First-principles data

[r²SCAN] MnScO3 (P2_1/c, no. 14), N incorporated on the O sublattice (NO) (site 1 of 3), sublattice concentration 1/24 (remark: not the ground state): net spin moment of the cell = 31 μB, largest spin moment on one atom = 3.504 μB
[r2SCAN+D3(BJ)] Al6GaP2As5 (R3m, no. 160), neutral As vacancy (VAs) (site 1 of 5), 42-site supercell (remark: doubtful: the moment doesn't fit the electron count, so bands are partly filled on this k-mesh): net spin moment of the cell = 0.875 μB, largest spin moment on one atom = 0.098 μB
[r2SCAN+D3(BJ)-ATM] Al3GaSc4N8 (Cm, no. 8), C incorporated on the N sublattice (CN) (site 6 of 8), sublattice concentration 1/24: net spin moment of the cell = 1 μB, largest spin moment on one atom = 0.531 μB
[r2SCAN+D4] MgBaB2O5 (C2, no. 5), Rb incorporated on the Ba sublattice (RbBa), sublattice concentration 1/6: net spin moment of the cell = 1 μB, largest spin moment on one atom = 0.075 μB
[r2SCAN+D3(BJ)-ATM] Ta2VO6 (P42/mnm), Ga substituting for V, 1 in 4 (remark: not the ground state; doubtful: the moment doesn't fit the electron count, so bands are partly filled on this k-mesh): net spin moment of the cell = 9.127 μB, largest spin moment on one atom = 2.186 μB
[r²SCAN] rubidium tellurate (I4/mmm, no. 139), neutral Rb vacancy (VRb), 35-site supercell: net spin moment of the cell = 1 μB, largest spin moment on one atom = 0.064 μB
[vdW-DF-cx] GaIn7PAs7 (P1, no. 1), neutral As vacancy (VAs) (site 2 of 7), 32-site supercell (remark: doubtful): net spin moment of the cell = 0.426 μB, largest spin moment on one atom = 0.089 μB
[MGGAC] VZrHfS6, Ta incorporated on the vanadium sublattice (Ta(V)) in a sheet, sublattice concentration 1/4: net spin moment of the cell = 4 μB, largest spin moment on one atom = 1.336 μB
[r²SCAN] Cu2BeSiSe4 (I-42m, no. 121), As incorporated on the Se sublattice (AsSe), x_As = 5%: net spin moment of the cell = 0.922 μB, largest spin moment on one atom = 0.135 μB
[HLE16] Al8PAs7 (R3, no. 146), neutral P interstitial (P(i)), 64-site supercell: net spin moment of the cell = 1 μB, largest spin moment on one atom = 0.245 μB
[r2SCAN+D3(BJ)-ATM] YK2SbTe4 (P2/m, no. 10), Bi incorporated on the Te sublattice (BiTe) (next to 2 Sb and 1 Y), sublattice concentration 1/16: net spin moment of the cell = 1 μB, largest spin moment on one atom = 0.185 μB
[DFT-LDA] ZrIn3Y3Te8 (R-3m, no. 166), Hf incorporated on the Y sublattice (HfY), sublattice concentration 1/6 (remark: doubtful): net spin moment of the cell = 0.051 μB, largest spin moment on one atom = 0.018 μB